[r2SCAN+rVV10] Cu4Si (space group I4/m), +1.5% uniaxial strain along [001]: theoretical bandgap = 0.00 eV
[PET-MAD-S 1.6 (machine-learned potential)] Rb2KPdCl6 (space group I4/m): bulk modulus K = 21 GPa